{"formula": "GaP", "sg": "F-43m", "case": "Frank partial at the edge of a vacancy-type faulted loop, Burgers vector 1/3⟨111⟩, line along ⟨110⟩, fault plane (111), core structure: 5/7 ring, with every atom fourfold, dipole array with cores 16 Å apart", "xc": "DFT (r2SCAN)", "remark": "not checked against measurements; the cell has little or no gap, so it may not be converged", "shortest Ga-P bond (at the P core) [Å]": 2.27, "longest Ga-P bond (at the P core) [Å]": 2.53, "shortest P-P bond (at the P core) [Å]": 2.15, "longest P-P bond (at the P core) [Å]": 2.60}